Formula, System, Theory, Bader atomic charge of Zr [e], "Q_Bader(ligands, total) [e]", Distance the Zr atom is displaced outwards [Å], Shortest bond distance from the Zr atom to the surface [Å], Number of surface atoms still bonded to the Zr atom
β-ZrF₄(100) with one extra ZrF₄ unit, "added Zr atom (originally bonded to 6 F) carrying 3 OiPr (the surface has 3 F fewer), 1.54 nm² surface cell", r2SCAN+rVV10, 2.69, -1.71, 0.04, 2.13, 3